r2SCAN run on In-Ga-O in the amorphous phase (In:Ga at. ratio 1:2), O atom (bonded to 2 In and 2 Ga; 3.81 Å from the defect) at an O vacancy with two H 3.5 and 4.1 Å away (charge 0; as two H on metals; the missing O was bonded to 1 In and 2 Ga; the metals nearest to the vacant site are Ga at 2.0 Å, In at 2.0 Å, Ga at 2.3 Å, In at 3.0 Å and In at 3.5 Å) (remark: not checked against measurements; a learned potential made the glass; with the core hole its sign may differ) finished: initial-state O 1s binding-energy shift (relative to its element's mean in the defect-free film) = -0.11 eV, initial-state O 1s binding-energy shift (relative to the same atom without the defect) = -0.07 eV